Calculated properties

a bilayer of GaSe-type Ga2SSe (Se-Ga-Ga-S from the bottom) on SnS2 in AbC BccB stacking (sites lettered from the bottom, anions in capitals, strained to a common lattice) was studied in HSE06 on r2SCAN+rVV10 geometries (remark: not checked against measurements), where its calculated band gap equals 1.4 eV.

Within HSE06 on r2SCAN+rVV10 geometries, Al-doped ferroelectric orthorhombic ZrO2 (Pca2_1, 12.5% of cation sites) with charge-compensating vacancies on 3.12% of the O sites and the dopants successively filling adjacent cation planes perpendicular to the a axis (stress-free, Zr28Al4O62 cell, lowest unconstrained path found for polarization reversal in 32 formula units) (remark: the polar phase is strongly distorted) is found to have a calculated band gap (at the transition state) of 5.0 eV.

Within LDA, SnS-structured monolayer SnSiSSe with Si and S uppermost and Sn and Se lowermost (relaxed from a polar start) (remark: not checked against measurements; another form is lower than the polar one) is found to have a calculated band gap of 0.5 eV.

an AbA–BcB–CaC–BcB–CaC-stacked 5-layer MoSe2 slab (sites lettered from the bottom, anions in capitals) was studied in r2SCAN+rVV10 (remark: not checked against measurements), where its calculated band gap equals 1.1 eV.

a bilayer of MoSSe (S-Mo-Se from the bottom) on MoSSe (Se-Mo-S from the bottom) in AbA BcB stacking (at -4% biaxial strain, sites lettered from the bottom, anions in capitals) was studied in HSE06 on r2SCAN+rVV10 geometries (remark: not checked against measurements), where its calculated band gap equals 1.8 eV.

Within HSE06 on r2SCAN+rVV10 geometries, wz-ZnO:Na,Al with 4.17% Na and 4.17% Al as percentages of all cation sites (stress-free, one quasi-random Zn44Na2Al2O48 cell) (remark: this method missed its lab check) is found to have a calculated band gap (counting any defect levels) of 2.6 eV.

Within HSE06, tetragonal (P42/nmc) HfO2 with N on 3.12% of the anion sites and H on 3.12% of the anion sites (stress-free, Hf32O60N2H2 cell) (remark: not checked against measurements; the tetragonal cell is distorted, and is tetragonal only on average) is found to have a calculated band gap (counting any defect levels) of 5.4 eV.

Within HSE06 on r2SCAN+rVV10 geometries, antipolar Hf0.5Zr0.5O2, orthorhombic, SG 61 (Pbca) (clamped to the polar phase's (101) plane at -2% biaxial strain, in its own lowest orientation, one quasi-random Hf16Zr16O64 cell) (remark: not checked against measurements) is found to have a calculated band gap of 5.7 eV.

Pca2₁ ZrO2 with 12.5% Sc on cation sites, compensated by vacancies on 3.12% of O sites ((001) film at 0% biaxial strain, one quasi-random Zr28Sc4O62 cell) was studied in HSE06 on r2SCAN+rVV10 geometries (remark: not checked against measurements), where its calculated band gap (counting any defect levels) equals 5.2 eV.

halite-type ZnO with calcium replacing 41.7% of the host cations (stress-free, one quasi-random Zn28Ca20O48 cell) was studied in HSE06 on r2SCAN+rVV10 geometries (remark: this method missed its lab check), where its calculated band gap (counting any defect levels) equals 3.6 eV.

polar orthorhombic (Pca21) Hf0.25Zr0.75O2 with Y on 6.25% of the cation sites and compensating vacancies on 1.56% of the O sites (stress-free, one quasi-random Zr23Hf7Y2O63 cell, uniform polarization reversal with oxygen crossing the cation planes, through Pbcm) was studied in HSE06 on r2SCAN+rVV10 geometries, where its calculated band gap (at the transition state) equals 4.8 eV.

Within DD-PBE0 on r2SCAN+rVV10 geometries, RP Ba4Ti3O10 ((001) film at -2% biaxial strain, space group Fmm2) (remark: not checked against measurements) is found to have a calculated band gap of 3.3 eV.